DFT results

r2SCAN ΔSCF on r2SCAN+rVV10 geometries gives a Zr atom (in C6H18N3Zr; bonded to 3 N, and to 3 O of the surface) of the adsorbed product of the step O-H* + Zr(NMe2)4 → O-Zr(NMe2)3* + HNMe2 on (001)-oriented monoclinic ZrO2 after surface hydroxylation (7.5 × 10¹⁴ OH/cm² in bridging sites) (adsorbate coverage of 0.93 per nm²) (remark: its lab check passed, but had no case like this; the product may have lower forms; less sure for a transition metal in a compound) a binding energy offset of the zirconium 3d5/2 photoemission peak from the substrate's own peak of -0.98 eV, a Zr 3d5/2 CLS in the initial-state approximation, relative to the substrate peak of -0.98 eV and a final-state contribution to the Zr 3d5/2 core-level shift relative to the substrate peak of 0.00 eV.